Calculated properties

tetragonal SrZn₂As₂ (space group P4/nmm) was studied in SCAN (remark: doubtful: it includes the strain energy of another functional's geometry), where its formation enthalpy equals -0.54 eV/atom.

Within GGA-PBE, hexagonal InCuSc₂O₄ (space group P-6m2) is found to have a formation enthalpy of -2.40 eV/atom.

orthorhombic V₂PbGe (space group Pmmm) was studied in GGA-PBE (remark: doubtful: it includes the strain energy of another functional's geometry), where its formation enthalpy equals 0.39 eV/atom.

Within LDA, CdSnS3 (space group R-3) is found to have a formation enthalpy of -0.54 eV/atom.

Within rVV10, GeTe (space group P63/mmc) is found to have a formation enthalpy of -0.05 eV/atom. Measurements on GeTe (R3m) find a formation enthalpy of -7.8 kcal/mol, or -0.169 eV/atom (298 K).

Within LDA, monoclinic Pt₂SSe₃ (space group Cm) (remark: doubtful: it includes the strain energy of another functional's geometry) is found to have a formation enthalpy of -0.42 eV/atom.

Within GGA-PBE, orthorhombic MgZr₂O₅ (space group Cmcm) (remark: doubtful: it includes the strain energy of another functional's geometry) is found to have a formation enthalpy of -3.24 eV/atom.

trigonal MgZn₃S₂Se₂ (space group P3m1) was studied in PBEsol+D3, where its formation enthalpy equals -0.90 eV/atom.